{"formula": "rearranged clean β-Ga2O3(010) following O → 2 Cl substitution at 5.1 sites/nm²", "case": "reaction O(surface) + 2 HCl(g) → 2 Cl(surface) + H2O(g), simulation cell with a 1.37 nm² cross-section parallel to the surface", "xc": "r2SCAN+rVV10", "remark": "not checked against measurements; a rebuilt layer, which a real surface needn't reach", "average ΔE of reaction over the coverage range from zero to the present coverage [eV]": -1.96, "average ΔE of reaction over the coverage range from 2.9 per nm² to the present coverage [eV]": -1.36}
{"formula": "initially bare Cu(100), after adsorbing 7.9 O per nm²", "case": "reaction H2O(g) → O(surface) + H2(g), 1.01 nm² cell", "xc": "r2SCAN+rVV10", "remark": "this method missed its lab check", "average ΔE of reaction over the coverage range from zero to the present coverage [eV]": 0.41}
{"formula": "O-covered Al(110) at a coverage of 26.7 O atoms/nm², starting from the clean surface", "case": "reaction H2O(g) → O(surface) + H2(g), simulation cell with a 0.90 nm² cross-section parallel to the surface", "xc": "rev-vdW-DF2//r2SCAN+rVV10", "remark": "r2SCAN+rVV10 missed its lab check; a rebuilt layer, which a real surface needn't reach", "average ΔE of reaction over the coverage range from zero to the present coverage [eV]": -2.55}
{"formula": "surface obtained from the bare (111) face of bixbyite-structured Y2O3 by exchanging 4.6 O per nm² for 2 Cl apiece", "case": "reaction O(surface) + 2 HCl(g) → 2 Cl(surface) + H2O(g), simulation cell with a 1.94 nm² cross-section parallel to the surface", "xc": "RPBE//r2SCAN+rVV10", "remark": "not checked against measurements; a rebuilt layer, which a real surface needn't reach", "average ΔE of reaction over the coverage range from zero to the present coverage [eV]": -1.69, "average ΔE of reaction over the coverage range from 3.1 per nm² to the present coverage [eV]": -0.56}
{"formula": "Si0.5Ge0.5(100)-(2×1) with one H per dimer atom, at an adsorbed HCl amount of 0.8 nm⁻²", "case": "reaction HCl(g) → HCl(surface, split or whole), simulation cell with a 1.23 nm² cross-section parallel to the surface", "xc": "(RPA+rSE)@PBEsol//r2SCAN+rVV10", "remark": "r2SCAN+rVV10 missed its lab check on metals; a rebuilt layer, which a real surface needn't reach; one random arrangement of the alloy", "average ΔE of reaction over the coverage range from zero to the present coverage [eV]": -1.02}
{"formula": "S-covered Ni(100) at a coverage of 12.5 S atoms/nm², starting from the clean surface", "case": "reaction 1/2 S2(g) → S(surface), simulation cell with a 0.96 nm² cross-section parallel to the surface", "xc": "rev-vdW-DF2//r2SCAN+rVV10", "remark": "r2SCAN+rVV10 missed its lab check; a rebuilt layer, which a real surface needn't reach; its electronic state is in doubt; this coverage is unstable against its neighbours, or a lower structure was missed", "average ΔE of reaction over the coverage range from zero to the present coverage [eV]": -2.43, "average ΔE of reaction over the coverage range from 8.3 per nm² to the present coverage [eV]": -1.01}
{"formula": "Br-covered Ge(100) at 6.3 Br atoms/nm², starting from the clean p(2×2) buckled-dimer surface", "case": "reaction 1/2 Br2(g) → Br(surface), simulation cell with a 1.28 nm² cross-section parallel to the surface", "xc": "RPBE//r2SCAN+rVV10", "remark": "r2SCAN+rVV10 missed its lab check on metals", "average ΔE of reaction over the coverage range from zero to the present coverage [eV]": -1.43, "average ΔE of reaction over the coverage range from 4.7 per nm² to the present coverage [eV]": -1.39}
{"formula": "Si(110), with one H on each top Si atom, after replacing 4.8 H per nm² by Br", "case": "reaction H(surface) + HBr(g) → Br(surface) + H2(g), 1.25 nm² cell", "xc": "rev-vdW-DF2//r2SCAN+rVV10", "remark": "r2SCAN+rVV10 missed its lab check on metals", "average ΔE of reaction over the coverage range from zero to the present coverage [eV]": -0.83, "average ΔE of reaction over the coverage range from 2.4 per nm² to the present coverage [eV]": -0.78}
{"formula": "rearranged model of OH-containing a-SiO2 with HF adsorbed at an areal density of 2.8 nm⁻²", "case": "reaction HF(g) → HF(surface, split or whole), simulation cell with a 1.45 nm² cross-section parallel to the surface", "xc": "HSE06//r2SCAN+rVV10", "remark": "not checked against measurements; a rebuilt layer, which a real surface needn't reach; one patch of a glass that a learned potential made", "average ΔE of reaction over the coverage range from zero to the present coverage [eV]": -0.83, "average ΔE of reaction over the coverage range from 1.4 per nm² to the present coverage [eV]": -0.76}
{"formula": "hydroxylated m-HfO2(-111) [2.3 terminal + 2.3 bridging OH nm⁻², 4.6 OH nm⁻² → F]", "case": "reaction OH(surface) + HF(g) → F(surface) + H2O(g), simulation cell with a 1.31 nm² cross-section parallel to the surface", "xc": "HSE06//r2SCAN+rVV10", "remark": "not checked against measurements", "average ΔE of reaction over the coverage range from zero to the present coverage [eV]": -0.43, "average ΔE of reaction over the coverage range from 3.1 per nm² to the present coverage [eV]": -0.30}
{"formula": "rearranged form of bare C54-TiSi2(001), after adsorbing 15.3 Cl per nm²", "case": "reaction 1/2 Cl2(g) → Cl(surface), 1.57 nm² cell", "xc": "r2SCAN+rVV10", "remark": "not checked against measurements; a rebuilt layer, which a real surface needn't reach", "average ΔE of reaction over the coverage range from zero to the present coverage [eV]": -2.10, "average ΔE of reaction over the coverage range from 11.5 per nm² to the present coverage [eV]": -1.67}
{"formula": "hydroxylated wurtzite ZnO(0001), with 5.6 bridging OH per nm², after replacing 0.9 OH per nm² by Cl", "case": "reaction OH(surface) + HCl(g) → Cl(surface) + H2O(g), 1.08 nm² cell", "xc": "r2SCAN+rVV10", "remark": "not checked against measurements; a rebuilt layer, which a real surface needn't reach; the polar slab has an unscreened field", "average ΔE of reaction over the coverage range from zero to the present coverage [eV]": -1.19}
{"formula": "S-covered Ir(111) at a coverage of 3.9 S atoms/nm², starting from the clean surface", "case": "reaction 1/2 S2(g) → S(surface), simulation cell with a 0.76 nm² cross-section parallel to the surface", "xc": "RPBE//r2SCAN+rVV10", "remark": "r2SCAN+rVV10 missed its lab check", "average ΔE of reaction over the coverage range from zero to the present coverage [eV]": -2.48, "average ΔE of reaction over the coverage range from 1.3 per nm² to the present coverage [eV]": -2.44}
{"formula": "initially clean amorphous Al2O3 with 7.2 O atoms per nm² each replaced by 2 Cl", "case": "reaction O(surface) + Cl2(g) → 2 Cl(surface) + 1/2 O2(g), simulation cell with a 1.11 nm² cross-section parallel to the surface", "xc": "HSE06//r2SCAN+rVV10", "remark": "not checked against measurements; a rebuilt layer, which a real surface needn't reach; one patch of a glass that a learned potential made", "average ΔE of reaction over the coverage range from zero to the present coverage [eV]": 0.18}
{"formula": "Cl/RuAl(110) with 1.0 Cl atoms nm⁻² adsorbed on the originally clean surface", "case": "reaction 1/2 Cl2(g) → Cl(surface), simulation cell with a 1.00 nm² cross-section parallel to the surface", "xc": "rev-vdW-DF2//r2SCAN+rVV10", "remark": "r2SCAN+rVV10 missed its lab check; r2SCAN+rVV10's magnetism here may be an artefact", "average ΔE of reaction over the coverage range from zero to the present coverage [eV]": -2.27}
{"formula": "H-covered Pd(111) at a coverage of 7.6 H atoms/nm², starting from the clean surface", "case": "reaction 1/2 H2(g) → H(surface), simulation cell with a 0.79 nm² cross-section parallel to the surface", "xc": "r2SCAN+rVV10", "remark": "this method missed its lab check; its electronic state is in doubt; r2SCAN+rVV10's magnetism here may be an artefact", "average ΔE of reaction over the coverage range from zero to the present coverage [eV]": -0.61, "average ΔE of reaction over the coverage range from 5.1 per nm² to the present coverage [eV]": -0.57}
{"formula": "initially bare MgO(100), after adsorbing 11.4 HF per nm²", "case": "reaction HF(g) → HF(surface, split or whole), 1.41 nm² cell", "xc": "r2SCAN+rVV10", "remark": "not checked against measurements; a rebuilt layer, which a real surface needn't reach", "average ΔE of reaction over the coverage range from zero to the present coverage [eV]": -1.74, "average ΔE of reaction over the coverage range from 8.5 per nm² to the present coverage [eV]": -1.33}
{"formula": "fluorinated bixbyite In2O3(111) with a bridging F density of 3.4 nm⁻², after 2-for-1 replacement of 2.3 O nm⁻² by F", "case": "reaction O(surface) + F2(g) → 2 F(surface) + 1/2 O2(g), simulation cell with a 1.78 nm² cross-section parallel to the surface", "xc": "rev-vdW-DF2//r2SCAN+rVV10", "remark": "not checked against measurements; a rebuilt layer, which a real surface needn't reach", "average ΔE of reaction over the coverage range from zero to the present coverage [eV]": -4.18}
{"formula": "(010) face of orthorhombic NiSi (Pnma, b shortest), initially bare, with iodine adsorbed at an areal density of 10.6 atoms nm⁻²", "case": "reaction HI(g) → I(surface) + 1/2 H2(g), simulation cell with a 1.13 nm² cross-section parallel to the surface", "xc": "r2SCAN+rVV10", "remark": "not checked against measurements; a rebuilt layer, which a real surface needn't reach; the starting surface has a lower form", "average ΔE of reaction over the coverage range from zero to the present coverage [eV]": -1.09}
{"formula": "fluorinated rutile SnO2(110), with 4.7 terminal F and 4.7 bridging F per nm², after adsorbing 3.1 HF per nm²", "case": "reaction HF(g) → HF(surface, split or whole), 1.29 nm² cell", "xc": "RPBE//r2SCAN+rVV10", "remark": "not checked against measurements; a rebuilt layer, which a real surface needn't reach; sensitive to the slab's thickness", "average ΔE of reaction over the coverage range from zero to the present coverage [eV]": -0.30, "average ΔE of reaction over the coverage range from 1.6 per nm² to the present coverage [eV]": -0.59}
{"formula": "S-covered Ru(0001) at a coverage of 5.3 S atoms/nm², starting from the clean surface", "case": "reaction 1/2 S2(g) → S(surface), simulation cell with a 0.76 nm² cross-section parallel to the surface", "xc": "rev-vdW-DF2//r2SCAN+rVV10", "remark": "r2SCAN+rVV10 missed its lab check", "average ΔE of reaction over the coverage range from zero to the present coverage [eV]": -3.32, "average ΔE of reaction over the coverage range from 4.0 per nm² to the present coverage [eV]": -2.91}
{"formula": "hydroxylated (0001) face of hexagonal-phase La2O3 in a rearranged configuration with OH, after exchanging 2.5 OH per square nanometer for chlorine", "case": "reaction OH(surface) + 1/2 Cl2(g) → Cl(surface) + 1/2 O2(g) + 1/2 H2(g), simulation cell with a 1.20 nm² cross-section parallel to the surface", "xc": "r2SCAN+rVV10", "remark": "not checked against measurements", "average ΔE of reaction over the coverage range from zero to the present coverage [eV]": 0.41}
{"formula": "hydroxylated anatase TiO2(001) (4.7 nm⁻² terminal OH) with 4.7 nm⁻² adsorbed HF", "case": "reaction HF(g) → HF(surface, split or whole), simulation cell with a 1.28 nm² cross-section parallel to the surface", "xc": "HSE06//r2SCAN+rVV10", "remark": "not checked against measurements; a rebuilt layer, which a real surface needn't reach", "average ΔE of reaction over the coverage range from zero to the present coverage [eV]": -1.02, "average ΔE of reaction over the coverage range from 3.1 per nm² to the present coverage [eV]": -0.99}
{"formula": "Cl/GaAs(110) with 8.9 Cl atoms nm⁻² adsorbed on the originally clean surface", "case": "reaction 1/2 Cl2(g) → Cl(surface), simulation cell with a 1.35 nm² cross-section parallel to the surface", "xc": "RPBE//r2SCAN+rVV10", "remark": "r2SCAN+rVV10 missed its lab check on metals; a rebuilt layer, which a real surface needn't reach", "average ΔE of reaction over the coverage range from zero to the present coverage [eV]": -1.43, "average ΔE of reaction over the coverage range from 5.9 per nm² to the present coverage [eV]": -1.20}